DFT results

formula  space group  case  theory  remark  result
UCu2Ge2  I4/mmm  (100) surface, 7.9 Å film  CHGNet 0.3.0 (machine-learned potential)  -  surface energy 0.91 J/m2
Ba2RhPdGa  P4/nmm  -  r²SCAN-L  doubtful  density of states within about 0.2 eV of the Fermi level 0.406 states/eV per atom
YGa2AlN4  Pmm2  neutral Y-on-Ga antisite, 32-atom cell, from the pure elements  DFT-r2SCAN  -  formation energy -1.65 eV
BaPdO3  C2/m  (110) surface, 9.7 Å film  SOGGA  -  electron affinity 2.21 eV